At the HSE06+rVV10 on r2SCAN+rVV10 geometries level, one Ir atom on free-standing graphene with a V<sub>1</sub> defect (single C vacancy) (remark: not checked against measurements; leaving the opening costs more) shows a barrier to pass through the sheet from where it lands of 3.71 eV.